| compound | case | theory | remark | Hf 4f7/2 core ionization energy (relative to the vacuum level of the surface with no adsorbate, calibrated using one experimental peak) [eV] |
|---|---|---|---|---|
| hydroxylated (-111) surface of monoclinic HfO2 with 2.3 terminal and 2.3 bridging OH groups per nm² | surface Hf atom (bonded to 6 O, and to N of the adsorbate; 1.8 Å below the adsorbate-free surface's top heavy atom; one of 2 alike) beside the adsorbed product of the step O-Hf(C5H5)(NMe2)2* + O → O-Hf(C5H5)(NMe2)(NMeCH2)* + OH (earlier: HfCp(NMe2)3 binds at O-H and loses NMe2 as HNMe2), at a coverage of 0.76/nm² | PBEsol ΔSCF on r²SCAN+rVV10 geometries | its lab check passed, but had no case like this; its calibration, in a metal, may not carry over; the product may have lower forms; less sure for a transition metal in a compound | 20.89 |